According to r2SCAN, the (001) surface plane of MgPd2PtO6 (space group Cmmm) (outermost layer Pd2O2, subsurface MgPtO4 and, on the other side, outermost layer MgPtO4, subsurface Pd2O2) has a mean E_surf of 1.66 J m⁻² and a directionally averaged mean tensile surface stress f of 0.8 N/m.
At the PBE0 level, S on O's site next to Sn on Zn's site in wurtzite ZnO (space group P63mc) shows an E(0/2+) - E_VBM of 2.89 eV.
According to HSE06, tin-site vanadium in kesterite-type Cu2ZnSnS4 has an E(1-/0) - E_VBM of 0.32 eV and an E_CBM - E(1-/0) of 0.98 eV.
At the r2SCAN with HSE06 band edges level, carbon-site chlorine (Cl_C) in B4C (space group Cm) (site 2a: 0.57 0 0.92) (remark: further charges may be stable) shows an E(2+/3+) - E_VBM of 0.67 eV, an E_CBM - E(2+/3+) of 3.13 eV, an E(1+/2+) - E_VBM of 1.29 eV, an E_CBM - E(1+/2+) of 2.51 eV, an E(0/1+) - E_VBM of 2.21 eV and an E_CBM - E(0/1+) of 1.59 eV.
According to r2SCAN, a neutral oxygen vacancy (V_O) in SrBi6O4(PO4)4 (space group P-1) (Wyckoff 2i, x = 0.32, y = 0.91, z = 0.9, oxygen-rich growth) has an E_f of 3.9 eV.
At the r2SCAN with HSE06 band edges level, oxygen-site fluorine (F_O) in Nb2O5 (space group P1) (site 1a: 0.86 0.31 0.41) (remark: further charges may be stable) shows a number of unpaired electrons per defect of charge +1 of 0.00 and a number of unpaired electrons per defect of charge 0 of 1.
According to r2SCAN+rVV10 with HSE06 band edges, fluorine-site oxygen (O_F) in AgC6F5 (space group Cmcm) (on the 8g position, fractional coordinates 0.24, 0.4, 0.25) has a ZPL of the conduction-band-to-defect transition (initial charge state 0) of 2.11 eV, a reorganization energy for electron capture by the q = 0 defect of 0.39 eV, a mean energy of the phonons coupled to electron capture by a center of charge 0 of 107 meV, a classical barrier for electron capture by multiphonon emission at a center of charge 0 of 1.87 eV, a peak photon energy emitted if electron capture by the 0 charge state is radiative of 1.72 eV and a luminescence band width at 300 K for capture of an electron by the defect with charge 0 of 0.49 eV.
At the HSE06 level, a chemically disordered alloy of CuAl(S0.75Se0.25)2 (space group I-42d) shows a calculated band gap of 2.9 eV.
At the r2SCAN level, the (100) surface plane of KCu4S3 (space group P4/mmm) (outermost layer half a plane of Cu2S2, subsurface KCu2S) shows an electron work function of 5.2 eV.
According to HSE06, Al on Si's site in HfSiO4 (space group I41/amd) (remark: further charges may be stable) has a ZPL of the conduction-band-to-defect transition (initial charge state 0) of 6.57 eV, a reorganization energy for electron capture by the q = 0 defect of 1.36 eV, a mean energy of the phonons coupled to electron capture by a center of charge 0 of 61 meV, a Huang–Rhys factor (lower bound) for electron capture in the 0 charge state of 22.5, a classical barrier for electron capture by multiphonon emission at a center of charge 0 of 4.99 eV and a peak photon energy emitted if electron capture by the 0 charge state is radiative of 5.21 eV.
At the r2SCAN+rVV10 with HSE06 band edges level, a lithium vacancy (V_Li) in Li2HPO3·H2O (space group P2_1/c) (Wyck. 4e, frac. coords [0.31, 0.16, 0.44]) (remark: further charges may be stable) shows a ZPL of the conduction-band-to-defect transition (initial charge state 0) of 5.61 eV, a reorganization energy for electron capture by the q = 0 defect of 1.33 eV, a mean energy of the phonons coupled to electron capture by a center of charge 0 of 90 meV, a Huang–Rhys factor (lower bound) for electron capture in the 0 charge state of 14.7, a classical barrier for electron capture by multiphonon emission at a center of charge 0 of 3.45 eV and a peak photon energy emitted if electron capture by the 0 charge state is radiative of 4.28 eV.
According to r2SCAN with HSE06 band edges, lithium in an interstitial position (Li_i) in moganite (SiO2) (space group C2/c) (remark: further charges may be stable) has an E(0/1+) - E_VBM of 6.32 eV and an E_CBM - E(0/1+) of 1.46 eV.
At the DD-RSH-CAM level, zinc-site lithium (Li_Zn) in ZnAlSbTe (space group R3m) shows an E(1-/0) - E_VBM of 0.05 eV and an E_CBM - E(1-/0) of 2.23 eV.
According to r2SCAN+U, the (10-14) surface plane of double perovskite La2CoFeO6 (space group R-3) (outermost layer 2 O, subsurface La2CoFeO2) has a Δz of surface O (positive away from the slab center) of -0.22 angstrom.
According to r2SCAN+rVV10, the (103) surface plane of AgCuCdGeSe4 (space group I-4) (outermost layer Ag, subsurface Se, from the bulk band edges) has a conduction band minimum below the vacuum level of 5.0 eV.
According to HSE06, the (114) surface plane of Hf3ZrO8 (space group I-42m) (outermost layer half a plane of O, subsurface half a plane of O and 2 Hf, from the bulk band edges) has an ionisation energy of 9.1 eV.
At the r2SCAN with HSE06 band edges level, F vacancy in YF3 (space group P63/m) (in the growth that favours it most) shows a formation energy with the Fermi level at midgap of -1.23 eV.
According to r2SCAN, the (10-11) surface of ScAlTeO6 (space group P-31c) (ending in half a plane of ScO2 over Al) has a Δz of surface Sc (positive away from the slab center) of -0.39 angstrom and a Δz of surface O (positive away from the slab center) of 0.04 angstrom.
According to r2SCAN with HSE06 band edges, C on N's site in In3AlN4 (space group Cm) (site 2a at 0.2 0 0.22, in equilibrium with the phases into which the crystal would decompose) (remark: further charges may be stable) has a formation energy with the Fermi level at midgap of 2.68 eV.
At the r2SCAN level, a random alloy of MoIr0.5Rh0.5 (space group Pmma) shows an average first-neighbour Mo–Ir interatomic distance of 2.74 angstrom, an average first-neighbour Mo–Rh interatomic distance of 2.74 angstrom, an average first-neighbour Ir–Ir interatomic distance of 2.77 angstrom, an average first-neighbour Ir–Rh interatomic distance of 2.76 angstrom and an average first-neighbour Rh–Rh interatomic distance of 2.75 angstrom.
According to r2SCAN+U, the (100) surface of Na2VO(P2O7) (space group P21/c) (ending in O (out of NaO) over Na (out of NaO) and OP, from the bulk band edges) has a conduction band minimum below the vacuum level of 4.1 eV.
At the r2SCAN level, a neutral aluminum vacancy (V_Al) in Ti2AlN (space group R3m) (Al-rich chemical potentials) shows a formation energy before relaxation of 3.27 eV.
At the r2SCAN level, the (101) surface plane of InO (space group I4/mmm) (outermost layer O, subsurface In) shows a Δz of surface O (positive away from the slab center) of -0.07 angstrom.
According to r2SCAN+U, the (110) surface plane of CuNiCr2O8 (space group C2/m) (outermost layer O, subsurface Cr and 3 O) has a specific surface energy of 0.6 J m⁻².
According to r2SCAN with HSE06 band edges, Li on Ca's site in CaAs2O6 (space group P-31m) (in the growth that favours it most) has an E_form at the VBM (q = +3) of 0.01 eV.
According to r2SCAN+rVV10 with HSE06 band edges, zinc-site iron (Fe_Zn) in Cd2ZnSe2S (space group Cmc2_1) has an E(0/1+) - E_VBM of 0.93 eV and an E_CBM - E(0/1+) of 1.09 eV.
At the r2SCAN with HSE06 band edges level, O vacancy in Sn5W8O22 (space group P63/m) (site 2a at 0 0 0.25) shows a number of unpaired electrons per defect of charge +2 of 0.00, a number of unpaired electrons per defect of charge +1 of 1 and a number of unpaired electrons per defect of charge 0 of 0.00.
According to r2SCAN with HSE06 band edges, strontium-site cobalt (Co_Sr) in SrSi7P10 (space group P1) has an E(1+/2+) - E_VBM of 0.08 eV, an E_CBM - E(1+/2+) of 1.28 eV, an E(0/1+) - E_VBM of 0.32 eV, an E_CBM - E(0/1+) of 1.04 eV, an E(1-/0) - E_VBM of 0.91 eV and an E_CBM - E(1-/0) of 0.45 eV.
At the r2SCAN+rVV10 level, the (0001) surface plane of rhombohedral BS (outermost layer S, subsurface B, from the bulk band edges) shows a conduction band minimum below the vacuum level of 3.0 eV.
According to HSE06, the (110) surface plane of Mg6Bi2PN (space group Fm-3m) (outermost layer 2 Mg, subsurface Mg2Bi2PN, from the bulk band edges) has a conduction band minimum below the vacuum level of 3.0 eV.
At the HSE06 level, a random alloy of GaSb0.489As0.511 (space group F-43m) shows a calculated band gap including spin-orbit coupling of 0.73 eV and a calculated band-gap bowing of 1.12 eV.
At the r2SCAN level, a chemically disordered alloy of Mg0.867Pt0.133S (space group Fm-3m) shows a mixing enthalpy of 40.5 meV/atom, a symmetric Margules parameter W of 0.701 eV per shared site, a spin magnetisation per atom of 0.00 μB per atom, a calculated density of 3.68 g/cm³ and a (V − V_Vegard)/V_Vegard of 3.1 %.